DFT results

SnF$_{4}$ (tin(IV) fluoride) (I4/mmm, tetragonal), +1.6% biaxial strain parallel to (001), zero out-of-plane strain by r²SCAN+D3(BJ) => elastic strain energy 5.032 meV atom⁻¹, average in-plane stress (tensile positive) 4.668 GPa
Ni (Fm-3m) by EAM (force field) => bulk modulus B$_{0}$ 180 GPa [measured: bulk modulus 186 GPa (300 K)]
Ba$_{3}$ZrTi$_{2}$O$_{9}$ (P4mm, tetragonal), +1% (001) biaxial strain by PBEsol => elastic strain energy 2.182 meV atom⁻¹, average in-plane stress (tensile positive) 2.800 GPa
NiPtAl5 (R3m) by EAM (force field) (remark: doubtful: it relaxed to a cell whose proportions differ from the given one's by over 8%) => bulk modulus B$_{0}$ 91 GPa